Calculated properties

## hexagonal SiGe₂ (space group P6̄m2)
GGA-PBE results
remark: doubtful: the gap is so narrow that the bands may be crossed or inverted
calculated minimum direct band gap: 0.141 eV